monoclinic PdHCl₆ [C2/m] was studied in vdW-DF, where its volume equals 24.2 Å³/atom.

HfMgTi2P2 [I4mm] was studied in vdW-DF-C09, where its volume equals 16.1 Å³/atom.

trigonal RbMgBiCl₆ [P312] was studied in HSE06, where its energy of formation equals -1.61 eV/atom.

orthorhombic Ni₆Pd₂Sn₃Sb [Pmm2] was studied in LDA, where its density of states within about 0.4 eV of the Fermi level equals 0.644 states/eV per atom.